First-principles data

Task: estimate the r²SCAN result for hydrogen interstitial (H_i) in low-density amorphous InGaZnO$_4$, density 4.75 g/cc (H attached to Zn at a distance of 1.57 Å, q = -1, no O closer to H than the one at 3.00 Å) (remark: a learned potential made the glass; this method's wavenumbers just missed their lab check).
Answer: highest H vibrational frequency in the harmonic approximation 1657 cm^-1 and Bader charge of H -0.43 e